Simulation summary

1. an O vacancy near the interface of orthorhombic HfO2(100) on amorphous Al2O3, 0.1 Å into the orthorhombic HfO2 from interface 2, at a site bonded to 1 Al + 2 Hf: hybrid DFT (HSE06) (remark: one site in one model; this method missed its lab check) isotropic 177Hf hyperfine splitting constant of the atom bearing the most spin density, in the -1 charge state -30.8 MHz
2. an O vacancy with added H near the interface of monoclinic HfO2(001) on amorphous SiO2, 2.5 Å into the monoclinic HfO2 from interface 1: hybrid DFT (HSE06) (remark: one site in one model; this method missed its lab check) isotropic 177Hf hyperfine splitting constant of the atom bearing the most spin density, in the 0 charge state -11.9 MHz
3. vacant O site near the boundary between non-crystalline La2O3 and non-crystalline HfO2, 0.4 Å into the amorphous HfO2 from interface 2, at a site bonded to 3 Hf + 1 La: hybrid DFT (HSE06) (remark: one site in one model; this method missed its lab check) isotropic 177Hf hyperfine splitting constant of the atom bearing the most spin density, in the +1 charge state 484.6 MHz